DFT results

Within DFT (r2SCAN), V2Mn3Si (R-3m) (remark: doubtful) is found to have a lowest zone-center optical phonon frequency (negative if imaginary) of 83.66 cm⁻¹.
Within hybrid DFT (HSE06), Hg3ZnTe4 (Amm2) is found to have a heat of formation of -0.36 eV/atom.
Within evGW0@r2SCAN, thallium cadmium zinc fluoride (Tl₂CdZnF₆) (No. 225) is found to have a computed direct band gap of 7.203 eV.
potassium silver carbide (KAgC₂) (No. 123) was studied in DFT (r2SCAN), where its V/N equals 23.9 Å³ per atom.
Within HSE12, inverse Heusler Mn₂FeGa (No. 216) ((001)-plane biaxial strain: -3%, cell clamped out of plane) (remark: doubtful) is found to have a strain energy of 18.72 meV atom⁻¹ and an average in-plane normal stress (+ tensile, − compressive) of -6.709 GPa.
AuGeAs₂ (No. 12) ((100) biaxial strain, ε = +3%) was studied in r2SCAN+SOC, where its density of states within about 0.2 eV of the Fermi energy equals 0.289 states/eV per atom, its mean magnitude of the group velocity on the Fermi surface equals 9.189 10⁵ m/s, its strain energy equals 16.34 meV atom⁻¹ and its average in-plane normal stress (+ tensile, − compressive) equals 4.043 GPa.
CsRbLi₄BiSb (No. 25) was studied in DFT (PBEsol), where its aggregate shear-wave velocity VS equals 1.608 km s⁻¹ and its θD^el equals 169.7 K.
Within DFT (PBEsol), Y2RhAgAl4 (Amm2) (remark: without LO-TO splitting) is found to have a maximum zone-center phonon frequency (no LO-TO splitting) of 364 cm⁻¹.
indium oxide (InO) (No. 139) was studied in revPBE0, where its computed band gap equals 2.30 eV.
Within DFT (PBEsol), intermetallic W₂Ru₃Ag₃ (No. 38) (remark: without LO-TO splitting) is found to have a maximum zone-center phonon frequency (no LO-TO splitting) of 238 cm⁻¹.
intermetallic HfAgZn (No. 129) was studied in DFT (PBEsol), where its density of states within about 0.2 eV of the Fermi energy equals 0.509 states/eV per atom, its isotropic shear modulus μ (Hill approximation) equals 43.11 GPa, its Hill-averaged Young's modulus equals 115.2 GPa, its elastic stiffness coefficient c11 equals 157.9 GPa, its elastic stiffness coefficient c12 equals 79.89 GPa and its elastic stiffness coefficient c13 equals 110.3 GPa.
Within N12, beryllium cadmium selenide (BeCd₃Se₄) (No. 121) (remark: doubtful) is found to have an εs of 10.8.
francium zinc arsenide (Fr₄ZnAs₂) (No. 166) was studied in HISS+SOC, where its lowest zone-center optical phonon frequency (negative if imaginary) equals 23.39 cm⁻¹.
Within hybrid DFT (HSE06), Zr5Ru (Cmmm) (on the lattice of Nb5Ru) (remark: without LO-TO splitting) is found to have a maximum zone-center phonon frequency (no LO-TO splitting) of 272 cm⁻¹.
Ta4As5P3 (P1) was studied in DFT (PBEsol), where its bulk modulus K equals 158 GPa.
TiAuAl (P-6m2) was studied in DFT (r2SCAN), where its density of states within about 0.2 eV of the Fermi energy equals 0.706 states/eV per atom, its mean magnitude of the group velocity on the Fermi surface equals 3.342 10⁵ m/s, its Drude plasma energy ħω_p averaged over directions equals 3.865 eV, its ħω_p,ab equals 3.025 eV, its bare c-axis plasma frequency ωp,c equals 5.149 eV and its product of resistivity and electron mean free path, averaged over directions equals 13.31 10⁻¹⁶ Ω m².
Within DFT (PBEsol), NiAl2 (Fm-3m) is found to have a V/N of 14.9 Å³ per atom.
Within MACE-MPA-0 (machine-learned potential), InLaCuGa2 (I-4m2) is found to have a bulk modulus K of 73 GPa.
Cd₄BiTeSBr (No. 119) was studied in DFT (r2SCAN), where its ρ equals 7.098 g/cm^3, its mean nearest-neighbor separation equals 2.853 Å, its a equals 5.901 Å, its cell parameter along the c axis equals 12.07 Å and its ⟨dNN⟩ (Cd site, 6-fold coordination) equals 2.979 Å.
AgCuIn2Te4 (I-42m) (+1% biaxial strain in the (001) plane) was studied in DFT (r2SCAN), where its strain energy equals 0.986 meV atom⁻¹ and its average in-plane normal stress (+ tensile, − compressive) equals 0.487 GPa.
Within DFT (r2SCAN), cadmium oxide (CdO) (No. 156) is found to have a lowest zone-center optical phonon frequency (negative if imaginary) of 27.93 cm⁻¹, an average lattice thermal conductivity at 300 K of 8.954 W/m·K, a lattice thermal conductivity perpendicular to the c axis at 300 K of 9.500 W/m·K and an average κL at 300 K (isotopically pure) of 9.256 W/m·K.
beryllium gallium aluminum telluride (BeGaAlTe₄) (No. 82) ((001) biaxial strain, ε = +0.8%) was studied in GW (G0W0 from PBEsol), where its computed band gap equals 1.86 eV.
Within MACE-MPA-0 (machine-learned potential), spinel MgV₂O₄ (remark: not the ground state) is found to have a lowest zone-center optical phonon frequency (negative if imaginary) of 54.09 cm⁻¹.
GeSSe (I212121) was studied in hybrid DFT (HSE06), where its computed band gap equals 3.04 eV.
Within DFT (PBEsol), intermetallic Mo₈CrW (No. 2) is found to have a density of states within about 0.2 eV of the Fermi energy of 0.650 states/eV per atom.
NbRhCo3Ni (R3m) was studied in DFT (PBEsol), where its density of states within about 0.4 eV of the Fermi energy equals 1.321 states/eV per atom, its electron spin polarization in an energy window around EF equals -47.03 %, its isotropic shear modulus μ (Hill approximation) equals 107.0 GPa, its Hill-averaged Young's modulus equals 279.3 GPa, its largest normal-mode wavenumber at the simulation cell's Brillouin-zone center equals 399.5 cm⁻¹ and its maximum atom-resolved spin moment equals 1.355 μ_B.
Within hybrid DFT (HSE06), osmium ruthenium iron phosphide (OsRuFe₂P₈) (No. 12) is found to have a shortest Fe–X distance (X in the first shell) of 2.250 Å and a distance from iron to the furthest atom in its first coordination sphere of 2.254 Å.
Within hybrid DFT (HSE06), intermetallic MgIr₂Sn₂ (No. 164) ((11-20) biaxial strain, ε = -0.75%) (remark: without LO-TO splitting) is found to have a maximum zone-center phonon frequency (no LO-TO splitting) of 312 cm⁻¹.
intermetallic IrAgCuGa (No. 216) was studied in DFT (r2SCAN), where its V/N equals 14.1 Å³ per atom.
ZrGa2Al (I-4m2) was studied in DFT (r2SCAN), where its electrical resistivity at 300 K equals 12.9 uOhm cm.
Within optB88-vdW, intermetallic Ir₂CuZn (No. 99) (uniaxial [100] strain of +1.5%) is found to have a density of states within about 0.2 eV of the Fermi energy of 0.793 states/eV per atom, a mean magnitude of the group velocity on the Fermi surface of 3.349 10⁵ m/s, a strain energy of 2.470 meV atom⁻¹ and a uniaxial stress σ (positive in tension) of 3.398 GPa.
Within BEEF-vdW, cesium potassium gold chloride (CsK₃AuCl₃) (No. 221) is found to have a bulk modulus K of 13 GPa.